First-principles data

elemental silver (Fm-3m), freestanding 2.37-nm-thick (111)-oriented thin film, 10 atomic layers thick, [1-21] transport direction, T = 300 K by RPBE on rescaled r²SCAN geometries (remark: not checked against measurements) => G$_{ball}$/W (ΔE$_F$ = -0.2 eV) 24.7 G₀/nm, G$_{ball}$/W (ΔE$_F$ = -0.1 eV) 25.1 G₀/nm, G$_{ball}$/W (ΔE$_F$ = +0.1 eV) 25.4 G₀/nm, G$_{ball}$/W (ΔE$_F$ = +0.2 eV) 25.9 G₀/nm
bare TiN(100) slab, bis(ethylbenzene)molybdenum adsorbed on a full inhibitor layer of trimethoxy(propyl)silane (bound by Si(nPr)(OMe)3 → SiC5H13O2* + CH3O*; 1.7 per nm²), 1.78 nm² supercell, gas pressure 10 Pa by transition-state theory on r²SCAN+rVV10 (remark: not checked against measurements; with estimated vibrations) => log10(equilibrium coverage) of the molecularly adsorbed species at 250 °C, as a fraction of sites and with reactions neglected -9.3